First-principles data

Task: estimate the GGA-PBEsol result for Ag$_{3}$Cu$_{5}$O$_{4}$ [Cm].
Answer: shortest center-to-vertex distance in the O coordination polyhedron 1.801 angstrom and distance from oxygen to the furthest atom in its first coordination sphere 1.840 angstrom

Q: What does GGA-PBE give for BiI [P6$_{3}$/mmc] (remark: doubtful: it includes the strain energy of another functional's geometry)?
A: The formation energy from the elements is 0.32 eV atom⁻¹.
Experimentally, BiI (C2/m) has a formation enthalpy of -13.33 kcal/mol (298 K).

Task: estimate the MACE-MPA-0 (machine-learned potential) result for LaYbAl$_{2}$O$_{6}$ [P-3m1].
Answer: elastic stiffness constant C$_{44}$ 63.99 GPa

Q: What does MACE-MPA-0+D3(BJ) (machine-learned potential) give for Sr6PbSnO2 [P4/mmm] (+2% uniaxial strain along [100])?
A: The atomic volume is 27.0 Å³/atom.